compound	symmetry	system	method	remark	result
α-cristobalite SiO2(101) surface with 4.9 single silanol groups per nm²	-	band of the torsion of OH bonded to Si (mixed with the torsion of OH bonded to Ge; one mode per cell) at the reacting site before the step Ge-O-H* + Hf(NMe2)4 → Ge-O-Hf(NMe2)3* + HNMe2 (earlier: GeCl4 binds at O-H and loses Cl as HCl, then H2O replaces the grafted group's Cl with OH, releasing HCl (three times)), slab model with a cell area of 1.6 nm²	r2SCAN+rVV10	not checked against measurements; less sure, as it couples to atoms that were held	IR intensity per cell with the field normal to the surface 0.8 km/mol
interstitial oxygen near the interface between amorphous HfO2 and the underlying amorphous InGa3Zn2O8	-	0.7 Å from interface 1 in a-HfO2, bonded to 1 O for q = +2 and to 2 Hf + 2 Zn for q = -2	HISS	one site in one model; includes a wider rearrangement of the stack; not converged with the cell's size; the same calculation in HSE06 missed its lab check	effective U for charge state -1 -0.83 eV
solid Hf(C9H19O4Si2)2(OSiMe3)2 (C9H19O4Si2 has SMILES C[Si](C)(C)OC(=O)C=C([O-])O[Si](C)(C)C)	-	molecular solid, space group: C2/c, formula units per primitive cell: 2, packing: hypothetical, from the Zr analog	r2SCAN-D4//rev-vdW-DF2	the same calculation in rev-vdW-DF2 missed its lab check on differences between like compounds; melting and decomposition are ignored; this method overstates metal-organics' vapor pressures, on average over tenfold	log10 of the vapor pressure in Pa at 25 °C -2.7; log10 of the vapor pressure in Pa at 100 °C 2.3; log10 of the vapor pressure in Pa at 150 °C 4.7; log10 of the vapor pressure in Pa at 200 °C 6.6; sublimation point at 1 Torr 369 K
HfZrO4	Pc	N on O's site next to N on O's site, polar orthorhombic phase, Hf and Zr in alternate (001) planes, charge +3, spin 1/2, on the O site with 2 Hf and 1 Zr at a mean 2.11 Å and the O site with 2 Hf and 2 Zr at a mean 2.19 Å, about C1 symmetry, nucleus: O with 2 Hf at 2.04 to 2.15 Å and 1 Zr at 2.18 Å, 2.61 Å from the atom with the most spin	DD-PBE0 on HSE06 geometries	-	¹⁷O isotropic hyperfine coupling constant -9.77 MHz; anisotropic part b of the ¹⁷O hyperfine interaction (A∥ = a_iso + 2b) -3.98 MHz; quadrupolar coupling constant χ of oxygen-17 0.96 MHz; local spin population from Voronoi analysis 0.024 electrons
CuAl2	I4/mcm	free-standing 1.12 nm thick (101) film, 18 atomic layers, both faces Al-terminated and cut 0.34 Å above the next Cu layer, with 4.3 N atoms/nm² adsorbed in an ordered layer on the top face, 300 K, current along [010]	r2SCAN	not checked against measurements; partly reconstructed from the ideal cut; for the clean film: partly reconstructed from the ideal cut	fraction of the adsorbate-free film's ballistic conductance along the same lattice direction 0.736
baddeleyite (ZrO2)	-	strontium–nitrogen complex (Sr_Zr–N_O), ground-state structure at each charge state q	HSE06	not checked against measurements	ΔV_rel (q = +3, EF = EV) 14.2 Å³; relaxation volume for q = +3, EF at the CBM 12.5 Å³; sensitivity of the defect formation energy to biaxial tensile strain in the (001) plane, charge state +3, electron chemical potential at the VBM -196 meV/%; first derivative of the defect formation energy with respect to tensile strain, [100] uniaxial stress, q = +3, Fermi level pinned at the top of the valence band -41 meV/%
amorphous indium gallium oxide with an atomic In:Ga ratio of 3:1	-	In atom (bonded to 4 O; 3.60 Å from the defect) at an O vacancy holding one H (charge -1; as H on metal; the missing O was bonded to 3 In and 1 Ga; nearest metals In at 2.1 Å, In at 2.2 Å, Ga at 2.5 Å, In at 2.7 Å and In at 3.6 Å)	LAK on r2SCAN geometries	such values missed their lab check, which had only other elements; a learned potential made the glass; it may ionize in a larger cell; metals trap two of the electrons, and in HSE06 such forms are almost never as stable as charge +1	¹¹⁵In quadrupole coupling C_Q (eQV_zz/h) 225 MHz
bilayer of GaSe-type GaInS2 (S-In-Ga-S from the bottom) on PtSe2 in AbC BccB stacking	-	stacking order: bottom → top, anions: uppercase, in-plane lattices: strained to match	HSE06 on r2SCAN+rVV10 geometries	not checked against measurements	energy of the valence band top at the Gamma point measured from the vacuum level above -5.674 eV; VBM weight on layer 1 from the bottom 100 %; VBM weight on layer 2 from the bottom 0.00 %; CBM energy vs. the upper vacuum level (at 0.44 of Γ→M) -3.719 eV; layer-resolved CBM weight (layer 1, numbered bottom to top) 95 %; layer-resolved CBM weight (layer 2, numbered bottom to top) 5 %
Si	-	silicon–bismuth complex (Si_i–Bi_Si), net magnetization 0 μB (q = +1), 1 μB (q = 0), metastable geometry for q = +1	HISS	it has rearranged away from the named sites; such barriers missed their lab check, and real ones can be far lower	non-radiative hole-capture barrier by Marcus theory, starting from charge state 0 1.00 eV
the aqueous cleavage of the Si-N bond of Si(CH3)(OH)2-NHSiH3 (a cluster model of SiCN) by HF with H3PO4	-	3 further explicit waters, etchant at 1 mol/L, its parts already together, associative path	LC-ωPBE-D3(BJ)/SMD//B3LYP-D4	this method missed its lab check; ωB97M-V's Si-N barriers are far below those from measured etch rates	overall free-energy barrier ΔG‡ (25 °C, largest climb from the reactants or any earlier minimum) 34.8 kJ mol⁻¹; log10 of the Eyring rate constant per bond (s⁻¹) at 25 °C and 1 M preassociated etchant 6.7
Mo(NH2)(PF3)3* → Mo(NH2)(PF3)2* + PF3* on the Mo/N-terminated β-Mo2N(001) surface	-	-	RPBE//rev-vdW-DF2	further bonds break past the saddle	forward activation barrier from the adsorbed reactant 1.35 eV
dissociation of adsorbed CCHCHCHCO into adsorbed CCHCHCHC and O on Ir(100)	-	-	RPBE//rev-vdW-DF2	not checked against measurements	energy of reaction with all species adsorbed separately 0.14 eV
ZrC	Fm-3m, No. 225	Ir in solid solution, element-rich limits at μi = μi(pure element) or where a vacancy formation energy reaches zero, other compounds neglected	RPBE on r2SCAN geometries	the same calculation in r2SCAN missed its lab check; this route is in doubt	Zr-rich equilibrium activation enthalpy of diffusion via V_Zr, with its most stable site as the zero of energy 9.37 eV; activation energy for Zr-vacancy-mediated diffusion at equilibrium under C-rich conditions, referenced to the most stable site 8.49 eV
tetragonal SrTiO3	I4/mcm	Tc on Ti's site, charge 0, spin 3/2, about C1 symmetry, nucleus: O with 1 Ti at 1.96 Å, 1 Tc at 1.97 Å and 3 Sr at 2.73 to 2.78 Å, 1.97 Å from the atom with the most spin, mean of 2 alike	HSE06	some of the distortion may be the host's own	¹⁷O isotropic hyperfine coupling constant -0.30 MHz; anisotropic part b of the ¹⁷O hyperfine interaction (A∥ = a_iso + 2b) 2.75 MHz; quadrupolar coupling constant χ of oxygen-17 -2.95 MHz; EFG asymmetry parameter η 0.01; local spin population from Voronoi analysis 0.104 electrons; p-orbital spin population in the atom's PAW sphere 0.057 electrons
bare TiN(100)	-	Cl atom (bonded to Ti of the surface) of reacted SiH3Cl (split into SiH3 (on N and Ti) and Cl (on Ti)), coverage 0.86 per nm²	PBEsol ΔSCF on r2SCAN+rVV10 geometries	not checked against measurements; other products may be lower	Cl 2p3/2 binding energy shift relative to Cl bonded to Si in gas-phase SiH3Cl (work function of the adsorbate-free surface added) -4.68 eV
amorphous In-Ga-Zn oxide (In:Ga:Zn = 1:2:1)	-	O atom (neighbours Ga at 1.89 Å (which has 4 O), Ga at 1.94 Å (5 O), Ga at 1.95 Å (4 O); 3.29 Å from the defect) at an O vacancy (charge +2; the missing O was bonded to 1 In and 2 Ga; nearest metals Ga at 2.1 Å, Ga at 2.3 Å, In at 3.2 Å, In at 3.4 Å and Ga at 3.5 Å), 1 eV broadening, energy scale calibrated to ZnO's measured peak	r2SCAN with half a core hole	not checked against measurements; a learned potential made the glass; the structure isn't a minimum in HSE06; includes a lasting rearrangement of the glass	O K-edge XANES peak height (absolute cross section, peak 1 of 2) 1.29 Mb; O K-edge XAS peak cross-section (peak 2 of 2) 0.54 Mb